Calculated properties

GaAs (110) with a Li3NbO4 (110) overlayer was studied in r2SCAN+rVV10 with HSE06 band edges, where its valence-band edge of Li3NbO4 above that of GaAs equals -3.33 eV and its conduction-band edge of Li3NbO4 above that of GaAs equals 0.852 eV.

Within r2SCAN+rVV10 with HSE06 band edges, K2Pt (110) with a SrHBr (001) overlayer, fit 2 is found to have a valence-band edge of SrHBr above that of K2Pt of -2.62 eV and a conduction-band edge of SrHBr above that of K2Pt of 0.331 eV.